We ran DFT (PBEsol) on the fcc Cu(111) / FeB-type TiSi(010) junction (listed from the bottom up, matched at 12:2 surface cells, strained by up to 0.7%, close-packed rows parallel) (remark: the same calculation in r2SCAN missed its lab check; an idealized interface) and found that its Wad of the Cu/TiSi interface with Cu below is 2.87 J/m^2.
When the fcc Cu(111) / D513 Ni2Al3(11-20) junction (listed from the bottom up, matched at 12:2 surface cells, strained by up to 2.8%, close-packed rows parallel) is calculated with DFT (PBEsol) (remark: the same calculation in r2SCAN missed its lab check; an idealized interface), the Wad of the Cu/Ni2Al3 interface with Cu below is 3.12 J/m^2.
When the hcp Ru(0001) / 4 atomic planes of bcc Ta(110) / hcp Ru(0001) junction (listed from the bottom up, matched at 11:9:11 surface cells, strained by up to 0.1%, each crystal's close-packed rows turned from the last one's by 5° then 5°) is calculated with RPBE (remark: the same calculation in r2SCAN missed its lab check; an idealized interface), the adhesion energy per unit area between the Ta and the upper Ru is 4.60 J/m^2.
When the stack of hcp ruthenium (0001) topped by bcc molybdenum (110) (the lowest in energy of 3 small samples, listed from the bottom up, matched at 15:14 surface cells, strained by up to 1.4%, each crystal's close-packed rows turned from the last one's by 11°, with about 50% of the atoms exchanged at random between the two interfacial planes) is calculated with DFT (r2SCAN) (remark: this method missed its lab check; the mixing is imposed, and needn't be stable), the work of adhesion (WoA) at the bottom Ru/top Mo interface, incl. demixing energy is 4.91 J/m^2.